Calculated properties

TaMnO4 [P2/c, monoclinic] by PBEsol → ⟨d⟩ from the Mn site to its 6 NNs 1.998 angstrom
WMnSe4 [P2/c, monoclinic] by PBEsol → ⟨d⟩ from the Mn site to its 6 NNs 2.386 angstrom
CaMnCl5 [C2/c] by r2SCAN → ⟨d⟩ from the Mn site to its 6 NNs 2.383 angstrom